Formula & Space group & Case & Functional & Remark & N↑ − N↓ in the atom's Voronoi cell [electrons] \\
\hline
monoclinic HfO₂ & - & Si_Hf–Sr_Hf, charge -1, spin 1/2, about C1 symmetry, nucleus: Hf with 7 O at 2.05 to 2.23 Å, 2.16 Å from the atom with the most spin & PBEsol on HSE06 geometries & this charge is never the stable one & -0.004 \\
4H-SiC & P63mc & B on Si's site next to Ga on Si's site, 4H polytype, charge -1, spin 1/2, on the hexagonal site of Si and the hexagonal site of Si, about C1 symmetry, nucleus: Si with 4 C at 1.89 to 1.90 Å, 1.89 Å from the atom with the most spin & DD-PBE0 on HSE06 geometries & - & 0.008 \\
diamond cubic Si & - & Zn_Si–Coᵢ, charge -1, spin 1, about C3v symmetry, nucleus: Co with 1 Zn at 2.40 Å and 9 Si at 2.48 to 2.78 Å, part of the defect and with the most spin & DD-PBE0 on HSE06 geometries & - & 1.540 \\
cubic GaP & - & O_P–Vac_Ga, charge -1, spin 1/2, about C1 symmetry, nucleus: P with 3 Ga at 2.32 to 2.36 Å, 3.44 Å from the atom with the most spin & PBEsol on HSE06 geometries & - & 0.235 \\
diamond-cubic Ge & Fd3̄m & C_Ge–Vac_Ge, at the measured lattice, charge -3, spin 1/2, about Cs symmetry, nucleus: Ge with 4 Ge at 2.45 to 2.46 Å, 5.8 Å from the atom with the most spin, mean of 2 alike & DD-PBE0 on HSE06 geometries & - & 0.015 \\
monoclinic ZrO₂ & P2₁/c & F_O–Fᵢ, charge -1, spin 1/2, on the O site with 3 Zr at a mean 2.09 Å, about C1 symmetry, nucleus: Zr with 7 O at 2.07 to 2.32 Å, 3.37 Å from the atom with the most spin & PBEsol on HSE06 geometries & - & 0.093 \\
zircon-type ZrSiO₄ & - & F_O–La_Zr, charge -1, spin 1/2, about Cs symmetry, nucleus: F with 1 Si at 1.65 Å, 1 Zr at 2.38 Å and 1 La at 2.54 Å, part of the defect, 2.38 Å from the atom with the most spin & r²SCAN on HSE06 geometries & this charge is never the stable one & 0.031 \\
HfSiO4 & I41/amd & Sc on Hf's site, charge +1, spin 1, about C1 symmetry, nucleus: Hf with 8 O at 2.06 to 2.28 Å, 4.07 Å from the atom with the most spin & DD-PBE0 on HSE06 geometries & a lower, rearranged state exists & -0.013 \\
zinc-blende GaAs & F-43m & Ga on As's site next to S on As's site, charge +1, spin 1, about Cs symmetry, nucleus: Ga with 3 As at 2.43 to 2.47 Å and 1 Ga at 2.52 Å, 2.52 Å from the atom with the most spin, mean of 2 alike & r²SCAN on HSE06 geometries & the ground state is unsure & 0.173 \\
C & Fd3̄m & Be_C–Hᵢ, charge 0, spin 1/2, about Cs symmetry, nucleus: C with 3 C at 1.50 to 1.52 Å and 1 Be at 1.58 Å, 2.74 Å from the atom with the most spin, mean of 2 alike & r²SCAN on HSE06 geometries & probably depends on the cell's size & 0.038 \\
HfZrO4 & Pc & F on O's site next to La on Zr's site, polar orthorhombic phase, Hf and Zr in alternate (001) planes, charge -1, spin 1/2, on the O site with 1 Hf and 2 Zr at a mean 2.11 Å, about C1 symmetry, nucleus: Hf with 7 O at 2.04 to 2.25 Å, 3.48 Å from the atom with the most spin & DD-PBE0 on HSE06 geometries & this charge is never the stable one & 0.008 \\
alpha-Al₂O₃ & R3̄c & Ca_Al–Cl_O, charge +1, spin 1/2, about C1 symmetry, nucleus: Al with 6 O at 1.85 to 1.97 Å, 1.87 Å from the atom with the most spin & r²SCAN on HSE06 geometries & - & -0.005 \\